Computed values

Compound  Symmetry  Case  Theory  Remark  Result
adsorbate-free buckled-dimer Si(100)-p(2×2) surface  -  one impact of a neutral 50 eV Ar atom, incident at 75° from the normal, on a line that passes 0.90 Å from Si at the top and 1.96 Å from Si 0.7 Å below the top, slab at 0 K, depths below the host's highest atom, negative above it  r²SCAN molecular dynamics  one trajectory, not a mean  distance from the projectile to its nearest atom (at 0.8 fs) 3.81 Å; distance from the projectile to its nearest atom (at 5 fs) 3.38 Å; distance from the projectile to its nearest atom (at 9.2 fs) 3.02 Å; distance from the projectile to its nearest atom (at 13.4 fs) 2.78 Å; distance from the projectile to its nearest atom (at 17.6 fs) 2.70 Å; distance from the projectile to its nearest atom (at 21.8 fs) 2.78 Å
gas-phase reaction MoF6 + Si(NH2)3 → MoF5 + SiF(NH2)3  -  second reactant: a molecular model of a K centre, which is a threefold Si with an unpaired electron; surface modeled: silicon nitride  PBE0-D3(BJ)//ωB97X-D3(BJ)  not checked against measurements; the pair has a much lower bound form, so the molecule may stay on the site instead  reaction enthalpy at 298 K -308.5 kJ/mol
w-GaN:Sc with Sc at 25% of cation sites, located in every other (0001) cation plane  -  variable-cell relaxation to zero stress, Ga₃₆Sc₁₂N₄₈ supercell, single-domain state  HSE  not checked against measurements  piezoelectric constant e33 1.15 C/m²; piezoelectric constant e31 -0.41 C/m²; piezoelectric constant e15 -0.29 C/m²; piezoelectric constant e31,f of a clamped film -0.86 C/m²
overall reaction Ni(PF₃)₄ (g) + 2SiCl₄ (g) + 4H₂ (g) → NiSi₂ (s) + 4PF₃ (g) + 8HCl (g)  -  -  ωB97M(2) with measured sublimation enthalpies and rev-vdW-DF2's formation energy of the solid  the same calculation in ωB97M-V missed its lab check  reaction enthalpy at 298 K 8.58 eV
gaseous AsO2H  -  name: hydridodioxoarsenic  binary-encounter-Bethe (BEB) theory on Hartree-Fock orbitals with an ωB97M-V threshold  not checked against measurements  peak total electron-impact ionization cross section 5.94 Å²; electron energy at the peak of the ionization cross section 89 eV
amorphous In-Ga-Zn oxide (In:Ga:Zn = 1:4:1)  -  O atom (bonded to 2 Ga and 1 Zn at 1.82 to 1.90 Å), defect-free, quenched sample 2  HSE06 on r²SCAN geometries  such values missed their lab check; a learned potential made the glass  quadrupole coupling C_Q of ¹⁷O 5.18 MHz
aqueous [La(C4H4O6)(H2O)7]⁺  -  capped square antiprismatic, singlet, ligand bound by 2 carboxyl O, protonated at alcohol O ×2; ligand, in any protonation state: L-tartrate  B3LYP-D4/C-PCM with no outer waters  -  shortest bond length from La to the ligand's carboxyl O 2.561 Å; longest bond length from La to the ligand's carboxyl O 2.614 Å; shortest bond length from La to water 2.658 Å; longest bond length from La to water 2.694 Å
gas-phase dissociative electron attachment e⁻ + GeMeBr3 → GeMeBr2 + Br⁻  -  -  CCSD(T)//ωB97X-D3(BJ)  not checked against measurements  thermochemical threshold energy at 0 K 0.11 eV
fluorinated α-Al₂O₃(0001) with 15.3×10¹⁴ F/cm²  -  reaction Al(acnac)* + 2 F* → Al vacancy + AlF2(acnac)(g) (acnac = 4-iminopent-2-en-2-olate) at a top Al atom (originally bonded to 3 O and 3 F), 1.37 nm² supercell  ωB97M-V//r²SCAN+rVV10  not checked against measurements  desorption energy of the etch product 2.15 eV
amorphous Ta₂O₅ with 4.7 OH/nm²  -  reaction HfCp2Me2 → Hf(C5H5)2Me* + Me* (HfCp2Me2 = bis(cyclopentadienyl)dimethylhafnium), surface cell area 1.27 nm²  r²SCAN+rVV10  this method missed its lab check on barriers; one patch of a glass that a learned potential made; the slab has a lower form  activation barrier (from the adsorbed state) 0.79 eV; transition-state energy (relative to the separated reactants) -0.60 eV
amorphous SnZnO_x with Sn/Zn = 1/1 (atomic ratio)  -  -  r²SCAN  a learned potential made the glass; not checked against measurements  share of O atoms with coordination number 2 1 %; share of O atoms with coordination number 3 61 %; share of O atoms with coordination number 4 37 %; share of O atoms with coordination number 5 1 %
the gas-phase dissociative electron attachment e⁻ + SiHFClI → SiHClI⁻ + F  -  -  PBE0-D3(BJ)//ωB97X-D3(BJ)  not checked against measurements  thermochemical threshold energy at 0 K 3.73 eV
gas-phase reaction InMe2Cl → InMeCl + Me  -  -  a collision-limit estimate on PBE0-D3(BJ)  not checked against measurements  log10 of an upper bound on the high-pressure rate constant in s⁻¹ (200 °C) -9.6; log10 of an upper bound on the high-pressure rate constant in s⁻¹ (300 °C) -4.7; log10 of an upper bound on the high-pressure rate constant in s⁻¹ (400 °C) -1.3
Ru(0001) with 4.0×10¹⁴ cm⁻² Cl adsorbed on the terrace  -  etch step *RuO + *Cl → RuOCl(g) (the Ru is an adatom, and takes Cl from the terrace), 1.01 nm² supercell  r²SCAN+rVV10  not checked against measurements; the product is barely a minimum  reaction energy (to the adsorbed products, before desorption) 0.40 eV
antiperovskite Ni₃InN  -  relaxed using the r2SCAN functional  r²SCAN + Boltzmann transport with a constant mean free path  this method missed its lab check  apparent carrier density from the size of the mean Hall coefficient at 295 K 0.953 ×10²² cm⁻³; Hall mobility at 295 K per nm of mean free path 3.20 cm²/(V s)
the gas-phase dissociation AsEt2 → AsEt + C2H5  -  -  CCSD(T)//ωB97X-D3(BJ)  not checked against measurements  bond dissociation energy at 0 K 2.40 eV
cleavage of hydrogen from surface-bound CH₃C, with CH₂C and H both staying adsorbed, on θ-CuAl₂(001) terminated by aluminum  -  -  harmonic transition-state theory on RPBE//rev-vdW-DF2  the surface itself rearranges  log10 of the forward rate constant in s⁻¹ (200 °C) -0.9; log10 of the forward rate constant in s⁻¹ (300 °C) 1.5; log10 of the forward rate constant in s⁻¹ (400 °C) 3.2; log10 of the backward rate constant in s⁻¹ (300 °C, per site at unit coverages) 7.5
a-Si₃N₄ with 4.3 NH₂/nm² and 4.3 NH/nm²  -  inhibitor layer of 1,2-ethanedithiol (bound by ethanedithiol + NH2* → C2H5S2* + NH3), surface cell area 1.16 nm²  rev-vdW-DF2//r²SCAN+rVV10  r2SCAN+rVV10 missed its lab check on layers' densities and losses; one patch of a glass that a learned potential made; the slab has a lower form; this layer may not form  saturation coverage (until sites run out or further molecules gain over 0.6 eV less than the first) 3.4 molecules per nm²
gaseous Ir(CO)(PF3)⁺  -  singlet, cation of: carbonyl(trifluorophosphine)iridium  PBE0-D3(BJ)//ωB97X-D3(BJ)  -  electronic energy of the triplet relative to the singlet 0.55 eV
fluorinated rutile GeO2(110), with 5.6 terminal F and 5.6 bridging F per nm²  -  etch step *GeF2 + HCl(g) → *GeF2-Cl + H (on 1 O) (HCl splitting its H-Cl bond), at a site with one Ge that starts bonded to O at 1.84, O at 1.84, O at 1.86, O at 1.86, F at 1.92 and F at 1.92 Å, 1.07 nm² cell  HSE06-D3(BJ)//r²SCAN+rVV10  not checked against measurements; other bonds change too; sensitive to the slab's thickness; the product isn't quite the equation's  reverse barrier 0.42 eV
gas-phase reaction cyclo[C(C(CH2)(CH3))CHCHC(CH3)CHCH] → cyclo[C(C(CH2)(CH3))CHCHC(CH2)CHCH] + H  -  -  rev-vdW-DF2//PBE0-D3(BJ)  not checked against measurements  reaction enthalpy at 298 K 360.0 kJ/mol
hydrogenated amorphous carbon (a-C:H) with 36% H (modelled as C96H54)  -  reaction C=C + HF → C(F)-CH of one molecule with one C=C bond, at one 1.32 Å bond picked as typical, with the attacked C bonded to 3 C, and the double bond's other C to 3 C at angles of 116° and 126° to the bond  PBE0-D3(BJ) on r²SCAN+rVV10 geometries  the same calculation in r2SCAN+rVV10 missed its lab check on reaction energies; the glass is a bond-switching model  reaction energy (from the free gas and the empty glass, negative if favourable) 0.55 eV
Ge(100)-p(2×2) (clean, buckled dimers)  -  surface Ge atom (bonded to 3 Ge, and to Mo of the adsorbate; 0.5 Å below the adsorbate-free surface's top heavy atom) beside the adsorbed product of the step MoO2Cl2 → MoO2Cl* + Cl*, at a coverage of 0.78/nm²  r²SCAN ΔSCF on r²SCAN+rVV10 geometries  its lab check passed, but had no case like this; a 3p hole stands in for the 3d one; the product may have lower forms  core-level Ge 3d5/2 binding energy (from the vacuum level of the adsorbate-free surface, calibrated to one measured line) 33.80 eV; core-level Ge 3d5/2 binding-energy shift (relative to the substrate's own line) 0.00 eV; initial-state part of the Ge 3d5/2 shift (relative to the substrate's own line) 0.09 eV; final-state (screening) part of the Ge 3d5/2 shift (relative to the substrate's own line) -0.09 eV
aminated monoclinic HfO2(001), with 3.8 bridging NH2 and 3.8 bridging OH per nm²  -  etch step *Hf + *OH + HF(g) + NH3(g) → *Hf-F + H2O(g) + NH3(g) (HF turning OH into H2O, with NH3 as the proton's relay), 1.06 nm² cell  transition-state theory on HSE06-D3(BJ)//r²SCAN+rVV10  not checked against measurements; the barrier may be largely the molecule's release from another site; the products lie above the transition state; the surface is metastable, as it has a lower form  log10 of the rate constant of crossing the barrier in s⁻¹ (from the adsorbed state, 25 °C) 2.6; log10 of the rate constant of crossing the barrier in s⁻¹ (from the adsorbed state, 250 °C) 6.9; log10 of the rate constant of crossing the barrier in s⁻¹ (from the adsorbed state, 600 °C) 9.2
zb-GaN:Dy with Dy on 8.33% of cation sites  -  fully relaxed, single Ga₄₄Dy₄N₄₈ SQS  GGA-PBEsol  not checked against measurements  energy relative to the wurtzite phase 21.6 meV per formula unit
amorphous In-Ga-Zn oxide (In:Ga:Zn = 2:1:1)  -  Zn atom (neighbours O at 1.87, 2.06, 2.20 and 2.20 Å; H at 1.90 Å; nearest metal Ga at 2.85 Å; 1.9 Å from the defect) at an O vacancy holding two H (charge 0; as two H on metals; the missing O was bonded to 2 In and 2 Zn; nearest metals Zn at 2.0 Å, In at 2.1 Å, In at 2.2 Å, Zn at 2.5 Å and Zn at 3.4 Å)  LAK ΔSCF on r²SCAN geometries  not checked against measurements; a learned potential made the glass  core-level Zn 2p binding-energy shift (relative to its element's mean in the defect-free film) 0.59 eV
zinc-blende AlAs  F-43m  vacancy of Al next to a vacancy of As, in its lowest form at each charge  HSE  not checked against measurements  relaxation volume (charge +1, Fermi level at the valence band top) 3.2 Å³; relaxation volume (charge +1, Fermi level at the conduction band bottom) -0.2 Å³; slope of the formation energy with tensile biaxial strain in the (001) plane (charge +1, Fermi level at the valence band top, minimum over orientations) -49 meV/%; slope of the formation energy with tensile biaxial strain in the (001) plane (charge +1, Fermi level at the valence band top, maximum over orientations) 1 meV/%; slope of the formation energy with tensile strain under uniaxial stress along [110] (charge +1, Fermi level at the valence band top, minimum over orientations) -46 meV/%; slope of the formation energy with tensile strain under uniaxial stress along [110] (charge +1, Fermi level at the valence band top, maximum over orientations) 7 meV/%
polar orthorhombic (Pca21) HfO2 with Ce on 18.8% of the cation sites  -  stress-free, one quasi-random Hf26Ce6O64 cell, uniform polarization reversal through the tetragonal structure  r²SCAN+rVV10  -  mean travel of the anions relative to the cations 0.512 Å; effective charge of an anion over its travel -1.93 e
elementary step SiCl₂OH* + * → SiClOH* + Cl* on tetragonal WSi₂(112) with Si termination  -  -  rev-vdW-DF2  the saddle is mainly another motion than the bond's breaking  Si-Cl distance in the transition state (breaking bond) 2.22 Å; magnitude of the transition state's imaginary frequency (rigid slab) 52 cm-1; net Bader charge on the adsorbate in the transition state -0.41 e; zero-point correction to the forward barrier 0.00 eV
clean NiAl(110) slab  -  C atom (bonded to 3 H and C) of intact adsorbed BuSH, at a coverage of 1.08/nm²  r²SCAN+rVV10  -  bond length C-H 1.09 Å; bond length C-C 1.52 Å; height above the adsorbate-free surface's top heavy atom 4.0 Å
CH2CCCCH2 adsorbed on Sc/Si-terminated ScSi(010) (axes c < a < b)  -  -  r²SCAN+rVV10//rev-vdW-DF2  the same calculation in rev-vdW-DF2 missed its lab check on binding energies  harmonic free energy of adsorption at 10 Pa (200 °C) -2.29 eV; harmonic free energy of adsorption at 10 Pa (300 °C) -2.01 eV; harmonic free energy of adsorption at 10 Pa (400 °C) -1.73 eV
substitutional Ga at the Co site 4.3 Å below the Co/Si-terminated CoSi(100) surface  -  -  r²SCAN+rVV10 on rescaled rev-vdW-DF2 geometries  the same calculation in rev-vdW-DF2 missed its lab check on pure metals; the slab may have a lower magnetic state; the clean slab may be magnetic  substitution energy (Ga taken from gaseous GaH3 minus 3/2 H2, Co returned to ferromagnetic solid Co) 0.93 eV